DFT results

[r2SCAN+rVV10] amorphous SiO2 with 4.1 OH per nm², reaction Mo(PhEt)2 → Mo(PhEt)* + PhEt (Mo(PhEt)2 = bis(ethylbenzene)molybdenum), 1.45 nm² cell (remark: this method missed its lab check on barriers; a lower path may exist; from a constrained structure, not a true saddle; one patch of a glass that a learned potential made; the slab has a lower form): reaction barrier from the adsorbed state = 2.35 eV, E_TS − E(separated reactants) = 1.10 eV
[rev-vdW-DF2//r2SCAN+rVV10] bare molybdenum(110), reaction HfCp(OMe)3 → Hf(C5H5)(OMe)2* + OMe* (HfCp(OMe)3 = (cyclopentadienyl)trimethoxohafnium), 1.12 nm² cell (remark: r2SCAN+rVV10 missed its lab check on barriers): reaction barrier from the adsorbed state = 0.51 eV, E_TS − E(separated reactants) = -2.39 eV
[r2SCAN+rVV10] clean Si(001) 2×1, reaction SiH2Cl2(g) → SiHCl2* + H* (dissociative adsorption) at neighbouring atoms of two dimers in one row (bare Si and bare Si), 2.36 nm² cell (remark: this method missed its lab check on barriers; the path was followed in a higher electronic state): energy barrier measured from the adsorbed state = 0.29 eV, saddle-point energy relative to the separated reactants = -0.13 eV, ΔE‡_rev = 2.13 eV, effective energy barrier (largest climb from any state to any later state on the path) = 0.29 eV
[HSE06-D3(BJ)//r2SCAN+rVV10] clean Ge(001) 2×1, reaction SbH3(g) → SbH2* + H* (dissociative adsorption) at neighbouring atoms of two dimers in one row (bare Ge and bare Ge), 2.56 nm² cell (remark: r2SCAN+rVV10 missed its lab check on barriers; a barrierless path may exist): energy barrier measured from the adsorbed state = 0.38 eV, saddle-point energy relative to the separated reactants = -0.66 eV, ΔE‡_rev = 1.20 eV
[HSE06-D3(BJ)//r2SCAN+rVV10] chlorine-passivated silicon (001) 2×1 surface with one buried C atom just under the reaction site, reaction SiH4(g) + Cl* → H* + SiH3Cl(g) (exchange with a surface group; the two bonds swap partners) at a surface Si atom, 2.36 nm² cell (remark: not checked against measurements): energy barrier measured from the adsorbed state = 1.43 eV, saddle-point energy relative to the separated reactants = 1.24 eV, activation energy of the reverse reaction starting from the adsorbed products = 1.55 eV, energetic span δE, max(E_j − E_i) with state j after state i, desorption included = 1.43 eV
[ωB97M-V//r2SCAN+rVV10] amorphous Al2O3 with 7.2 OH per nm², reaction O-H* + WF6 → O-WF5* + HF, 1.11 nm² cell (remark: r2SCAN+rVV10 missed its lab check on barriers; a higher saddle may lie on the way; includes a surface proton's move; one patch of a glass that a learned potential made; other bonds change too; the slab has a lower form): reaction barrier from the adsorbed state = 1.36 eV
[rev-vdW-DF2//r2SCAN+rVV10] H-terminated Ru(0001) with one H atom in every fcc hollow, reaction HfCp(NMe2)3 → Hf(C5H5)(NMe2)2* + NMe2* (HfCp(NMe2)3 = (cyclopentadienyl)tris(dimethylamido)hafnium), 1.01 nm² cell (remark: r2SCAN+rVV10 missed its lab check on barriers; a lower path may exist; a lower, reacted state exists; crowded by its periodic images): reaction barrier from the adsorbed state = 2.06 eV
[rev-vdW-DF2//r2SCAN+rVV10] amorphous WO3 slab with a surface OH density of 4.1 per nm², modeling the native oxide on tungsten, reaction O-H* + Ru(PhEt)(Et-chd) → O-Ru(Et-chd)(PhEt·H)* (Ru(PhEt)(Et-chd) = (1-ethyl-1,4-cyclohexadiene)(ethylbenzene)ruthenium), 1.46 nm² cell (remark: r2SCAN+rVV10 missed its lab check on barriers; a lower path may exist; an electron probably moves on adsorption; crowded by its periodic images; may be too low, as electrons probably enter the slab's coarsely sampled conduction band; one patch of a glass that a learned potential made; the adsorbed molecule is an ion): reaction barrier from the adsorbed state = 0.72 eV
[HSE06-D3(BJ)//r2SCAN+rVV10] amorphous Si3N4 with 4.3 NH2 and 4.3 NH per 100 Å² of surface, reaction ZrCp(NMe2)3 → ZrC11H23N3* (in which the surface's N-Si bond parts; ZrCp(NMe2)3 = (cyclopentadienyl)tris(dimethylamido)zirconium), 1.16 nm² cell (remark: r2SCAN+rVV10 missed its lab check on barriers; its edge-sharing tetrahedra may be unusually reactive; one patch of a glass that a learned potential made; the slab has a lower form): reaction barrier from the adsorbed state = 1.66 eV, E_TS − E(separated reactants) = 0.43 eV
[r2SCAN+rVV10] clean (111) surface of Ir, reaction C5H5* + H* → CpH (ligand's removal by adsorbed hydrogen; following CpH → C5H5* + H*), 1.02 nm² cell (remark: not checked against measurements): activation barrier = 0.88 eV, activation energy of the reverse reaction starting from the adsorbed products = 0.27 eV, energetic span δE, max(E_j − E_i) with state j after state i, desorption included = 2.95 eV
[r2SCAN+rVV10] bare amorphous InGaZnO4, etch step HCl(g) → Cl (on 2 Zn) + H (on 1 O) (HCl splitting its H-Cl bond, starting over Ga and O), 1.16 nm² cell (remark: not checked against measurements; no saddle was found; one patch of a glass that a learned potential made; the barrier from the intact adsorbed state is unknown): E_a from the initial state of the path = 0.00 eV
[HSE06-D3(BJ)//r2SCAN+rVV10] bare a-HfO2, etch step CH2F2(g) → CH2F (on 1 Hf and 1 O) + F (on 1 Hf) (CH2F2 breaking its C-F bond), 1.19 nm² cell (remark: not checked against measurements; one patch of a glass that a learned potential made): energy barrier from the adsorbed state = 0.82 eV, transition-state energy vs. reactants at infinite separation = -0.03 eV, activation barrier in the reverse direction = 2.93 eV